transition-state theory on rev-vdW-DF2//r2SCAN+rVV10 (no better than guessing on published processes) predicts that the initial uptake of MoCl5 after the inhibitor (dimethylamino)trimethylsilane (100 Pa; a layer with a one-molecule gap in each cell wherever it stays) on Si(100)-(2×1), with one H on each dimer atom versus amorphous SiO2 with 4.1 OH per nm² (precursor at 10 Pa) (remark: this method missed its lab check on sticking probabilities; first steps on ideal surfaces, not a film's selectivity; one patch of a glass that a learned potential made; the slab has a lower form; this approach missed its lab check on selectivity) has a log10 of the uptake rate on H-terminated Si over that on SiO2 (250 °C) of 3.6.